Computed values

Compound; Symmetry; Theory; Remark; Result
Heusler VMn2Al; Fm-3m; DFT (r2SCAN); doubtful; volume 13.9 Å³/atom
In2ScGaO6; R3; DFT-PBE; -; formation energy -2.09 eV/atom